Computed values

The neutral selenium vacancy (site 1 of 4) in Nb₄GeSe₈ (P1̄) (periodic cell with 26 atoms) was studied in DFT-r2SCAN, where its electronic density of states near the Fermi level (within about 0.4 eV) equals 0.357 states/eV per atom.
TaMo₃Se₄Te₄ (Cm) was studied in r2SCAN+rVV10, where its electronic density of states near the Fermi level (within about 0.4 eV) equals 0.325 states/eV per atom.